DFT results

monoclinic ZrO2 (P21/c), Se on O's site, charge +3, spin 1/2, on the O site with 3 Zr at a mean 2.09 Å, about C1 symmetry, nucleus: Zr with 6 O at 2.03 to 2.33 Å and 1 Se at 2.98 Å, 2.98 Å from the atom with the most spin | PBEsol on HSE06 geometries (remark: this charge is never the stable one; the isotropic part is numerically unsure by about 3 MHz; the isotropic part lacks core polarization) | isotropic component of the ⁹¹Zr hyperfine tensor: -8.05 MHz